Calculated properties

Formula & Space group & System & Theory & Remark & Result \\
\hline
amorphous Al$_2$O$_3$ surface at a coverage of 7.2 F atoms per nm² & - & surface Al atom (bonded to 4 O and F, and to O of the adsorbate; 1.7 Å below the adsorbate-free surface's top heavy atom) beside intact adsorbed HCOOH, areal coverage of 0.90 per square nanometer & r2SCAN ΔSCF on r2SCAN+rVV10 geometries & its lab check passed, but had no case like this; one small patch, and a learned potential made the glass; the surface is metastable, as it has a lower form; its calibration, in a metal, may not carry over & Al 2p3/2 BE (vs. E$_{vac}$ of the adsorbate-free surface, one-point calibration to experiment) 81.95 eV \\
β-Si$_3$N$_4$ & P6$_3$/m & Ge–vacancy complex (Ge$_{Si}$–Va$_{Si}$), charge -1, spin 1/2, about C1 symmetry, nucleus: N with 1 N at 1.48 Å, 1 Si at 1.76 Å and 1 Ge at 1.80 Å, part of the defect, 4.04 Å from the atom with the most spin & r2SCAN on HSE06 geometries & in a test radical the isotropic part was over 25% off the all-electron value & isotropic part of the nitrogen-14 hyperfine tensor -0.28 MHz; axial part b of the ¹⁴N hyperfine interaction (A∥ = a$_{iso}$ + 2b) 0.08 MHz \\
SiO2 on Si0.75Ge0.25(001) strained to Si & - & Si dangling bond (backed by two Si and one Ge, a model of the Pb1 centre) near the interface, 1.0 Å into the Si0.75Ge0.25 from interface 1 & HISS & one site in one model; the same calculation in HSE06 failed its lab check on Si and SiC & 0/-1 trap level above the Si$_{0.75}$Ge$_{0.25}$ valence band edge 1.11 eV \\
asymmetric 61.9° grain boundary (1 -5 5)/(-7 -1 1) (Σ17) in A15 Mo3Al & - & - & LAK + Landauer transport & the same calculation in r2SCAN missed its lab check on pure metals' clean boundaries; may depend on the cell's size; may not be converged & areal resistance 2.85 fΩ m²; 1 − T̄ for electrons incident from the (1 $\bar{5}$ 5) grain (T̄ = mean transmission probability) 58.2 %; 1 − T̄ for electrons incident from the ($\bar{7}$ $\bar{1}$ 1) grain (T̄ = mean transmission probability) 63.0 %; Landauer conductance divided by cross-sectional area 0.2126 ×10¹⁵ S/m² \\
gaseous InCl2(NH2) & - & name: amidodichloroindium & ωB97X-D3(BJ) & - & distance between the central In atom and a coordinating Cl atom 2.299 Å; In–N distance 1.990 Å; Cl–In–Cl valence angle 117 deg; smallest chlorine–indium–nitrogen angle 121 deg; widest Cl–In–N angle 122 deg \\
Ir & Fm-3m & Ar on Ir's site at the 1/2⟨110⟩ edge dislocation, Burgers vector 1/2⟨110⟩, line along ⟨112⟩, glide plane (111), one defect per 9.4 Å of line & r2SCAN on PBEsol geometries & this method missed its lab check in other metals; the core shifts or is rebuilt, so it depends on the defects' spacing & defect–dislocation binding energy, positive for attraction 3.74 eV \\
wurtzite Al$_{0.67}$Sc$_{0.33}$N containing 8.33 at.% yttrium relative to total cations & - & (0001) epitaxial film, -3% biaxial strain, alloy modeled by one Al$_{28}$Sc$_{16}$Y$_4$N$_{48}$ SQS & PBEsol & not checked against measurements & ε$_{11}$^S (static, ⊥ c) 10.55; static dielectric constant parallel to c at constant strain, ε$_∥$^S 13.20 \\
carbon adatom layer on the silicon-terminated Mo$_3$Si(110) surface & - & in-plane cell area 1.35 nm² & RPBE//rev-vdW-DF2 & not checked against measurements; the surface itself rearranges; lies above a mixture of thinner and denser layers in rev-vdW-DF2 & ΔE$_f$ per adsorbate at 5.9 nm^-2 vs. CH$_4$(g) and H$_2$(g), mean 2.66 eV; ΔE$_f$ per adsorbate at 11.8 nm^-2 vs. CH$_4$(g) and H$_2$(g), mean 2.50 eV \\
bare (111) face of copper & - & reaction Hf(NMe2)4 → Hf(NMe2)3* + NMe2* (Hf(NMe2)4 = tetrakis(dimethylamido)hafnium) at a full inhibitor layer of pivalic acid (bound by tBuCOOH → C5H9O2* + ½ H2; 3.4 per nm²), A = 1.48 nm² per cell & r2SCAN+rVV10 & not checked against measurements; the inhibitors move aside, over an unknown barrier & final-state energy with products adsorbed, relative to reactants at infinite separation 1.50 eV \\
splitting of surface-bound CH$_2$CH into surface-bound CH$_2$C and one hydrogen adatom on the molybdenum/silicon-terminated (110) face of tetragonal MoSi$_2$ & - & - & r2SCAN+rVV10//rev-vdW-DF2 & the same calculation in rev-vdW-DF2 missed its lab check & forward activation barrier from the adsorbed reactant 0.50 eV \\
MgO & Fm-3m & Ti on Mg's site, charge +2 & HSE06 & - & on-site IFC of Ti (isotropic) 23.2 eV/Å² \\
(101)-oriented α-cristobalite SiO$_2$ with a single-silanol surface concentration of 4.9 × 10¹⁴ cm⁻² & - & C atom (in C2H7Si; bonded to 3 H and Si; one of 2 alike) of the adsorbed product of the step O-SiMe2(NMe2)* → O-SiHMe2* + MeN=CH2 (earlier: SiMe2(NMe2)2 binds at O-H and loses NMe2 as HNMe2), areal coverage of 0.61 per square nanometer & HSE06 ΔSCF on r2SCAN+rVV10 geometries & its lab check passed, but had no case like this; the product may have lower forms & C 1s BE (vs. E$_{vac}$ of the adsorbate-free surface, one-point calibration to experiment) 289.91 eV \\
(001)-oriented SnF$_4$ surface & - & reaction Sn(NMe2)* + F* + HNMe2(g) → Sn(NMe2)2* + HF(g) at a top Sn atom (originally bonded to 6 F), surface area of 1.65 nm² per cell & rev-vdW-DF2//r2SCAN+rVV10 & not checked against measurements; a state may be metastable & reaction energy of the ligand's uptake 0.31 eV \\
reaction SiH$_2$(NCO)(g) → SiH(NCO)(g) + H(g) & - & - & r2SCAN-D4//ωB97X-D3(BJ) & not checked against measurements & bond dissociation energy D_0 2.76 eV \\
TaI$_5$* + AlH$_2$* -> TaI$_4$* + AlH$_2$I* on Al-terminated Al$_3$Ta (110) & - & - & harmonic transition-state theory on optB88-vdW//rev-vdW-DF2 & the same calculation in rev-vdW-DF2 missed its lab check on barriers; further bonds break past the saddle & log10 of the site-normalized backward rate constant in s⁻¹ at unit coverages, 300 °C -2.6 \\
gaseous Fe(CO)3(NH3)⁻ & - & doublet, anion of: amminetricarbonyliron & ωB97X-D3(BJ) & - & smallest iron–carbon internuclear separation (central atom to ligand) 1.759 Å; center-to-ligand d$_{max}$(Fe–C) 1.769 Å; Fe–N distance 2.139 Å; smallest carbon–iron–carbon angle 98 deg; ∠(C–Fe–C)_max 118 deg; smallest carbon–iron–nitrogen angle 111 deg \\
a-InZnO (In:Zn = 1:3) & - & O atom (bonded to 1 In and 3 Zn; 3.91 Å from the defect) at interstitial H (charge -1; as H on metal; nearest metals Zn at 1.8 Å, Zn at 1.9 Å, In at 2.1 Å, Zn at 2.9 Å and Zn at 3.0 Å) & r2SCAN & not checked against measurements; a learned potential made the glass; usually not the lowest form at this charge; without the cell's charged background, about 0.2 eV higher per unit of positive charge; with the core hole its sign may differ & initial-state O 1s core-level binding energy shift relative to the O average in the defect-free film -0.12 eV; initial-state O 1s core-level binding energy shift relative to the same atom in the defect-free structure -0.07 eV \\
Ni + Bi system (two neutral atoms in free space) & - & head-on impact, CM-frame energies, lowest electronic state obtained & scalar-relativistic PBE0 & not checked against measurements; lacks spin-orbit coupling, which matters here & minimum internuclear distance at a collision energy of 1 eV 1.920 Å; minimum internuclear distance at a collision energy of 3 eV 1.821 Å; minimum internuclear distance at a collision energy of 10 eV 1.631 Å; minimum internuclear distance at a collision energy of 30 eV 1.407 Å; minimum internuclear distance at a collision energy of 100 eV 1.145 Å; minimum internuclear distance at a collision energy of 300 eV 0.908 Å \\
solid In(C14H26N3)(Me)2 (C14H26N3 has SMILES CC(C)(C)NCc1ccc(CNC(C)(C)C)[n-]1) & - & molecular crystal, space group P$\bar{1}$, Z = 2 in the primitive cell, hypothetical structure based on the Al analogue & rev-vdW-DF2 & this method missed its lab check on differences between like compounds; the real compound may be bridged, and far less volatile; this functional's sublimation energies depend on the pseudopotentials & static-lattice sublimation energy 144.6 kJ/mol; heat of sublimation at 298 K (approximated as static energy − 2RT) 139.7 kJ/mol; cohesive energy of the crystal relative to unrelaxed molecules 153.3 kJ/mol; monomer relaxation energy E(optimized) − E(crystal geometry) -8.7 kJ/mol \\
m-HfO$_2$ & - & C atom occupying an O lattice site (C$_{O}$), charge -1, spin 1/2, on the O site with 4 Hf at a mean 2.20 Å, about C1 symmetry, nucleus: O with 4 Hf at 2.13 to 2.27 Å, 2.66 Å from the atom with the most spin & HSE06 & this charge is never the stable one & principal component of A(¹⁷O) with the smallest absolute value -3.50 MHz; principal component of A(¹⁷O) with the second-largest magnitude -3.97 MHz; ¹⁷O A-tensor eigenvalue of largest magnitude -16.7 MHz; core spin-polarisation contribution to A$_{iso}$(¹⁷O) 3.17 MHz \\
wurtzite AlN with Ca on 8.33% of the cation sites and Hf on 8.33% of the cation sites & - & (0001) film at -1% biaxial strain, one quasi-random Al40Ca4Hf4N48 cell, single domain & PBEsol & not checked against measurements & elastic modulus C11 321 GPa; elastic modulus C12 145 GPa; elastic modulus C13 118 GPa; elastic modulus C33 289 GPa; elastic modulus C44 88 GPa \\
ZnO & P63mc & In on Zn's site at the I1 stacking fault on (0001), charge +1 & PBEsol on r2SCAN geometries & not checked against measurements & dopant segregation energy at the site closest to the fault plane, taken from the side of the polar fault with the lower dopant energy, negative values meaning segregation is favored 0.017 eV; minimum segregation energy over sites near the planar fault, for the side of the polar fault on which the defect has the lower energy, negative if bound to the fault 0.004 eV \\
a-In–Ga–Zn–O with cation ratio In:Ga:Zn = 3:1:1 & - & Ga atom (neighbours O at 1.83, 1.84 and 1.88 Å; nearest metal Ga at 3.16 Å; 1.89 Å from the defect) with the most spin in its sphere at an O vacancy (charge +1; the missing O was bonded to 2 In, 1 Ga and 1 Zn; nearest metals Ga at 1.9 Å, In at 2.4 Å, In at 2.5 Å, Zn at 2.5 Å and In at 3.6 Å) & HSE06 on r2SCAN geometries & not checked against measurements; a learned potential made the glass; it may ionize in a larger cell; this method's Ga and In couplings were 30 to 70% too small in two measured radicals; the isotropic part lacks core polarization; this form is never the stable one in HSE06 & isotropic ⁶⁹Ga hyperfine interaction A$_{iso}$ 1562 MHz; principal ⁶⁹Ga hyperfine coupling constant of smallest magnitude 1511 MHz; ⁶⁹Ga hyperfine coupling A$_{yy}$ (intermediate-magnitude principal value) 1514 MHz; largest-magnitude ⁶⁹Ga A-tensor principal component 1661 MHz \\
reaction Ru(tmm)* → Ru(CH2C(CH)CH2)* + H* on Ru(10-11) & - & tmm: trimethylenemethane & r2SCAN+rVV10//rev-vdW-DF2 & the same calculation in rev-vdW-DF2 missed its lab check & forward activation barrier from the adsorbed reactant 0.44 eV \\